First-principles data

Crystal	Method	Theoretical lower sheet's gap [eV]	Theoretical upper sheet's gap [eV]
monolayer BN stacked on monolayer ZrNI	HSE06 with r2SCAN's spin-orbit shift	1.17	5.65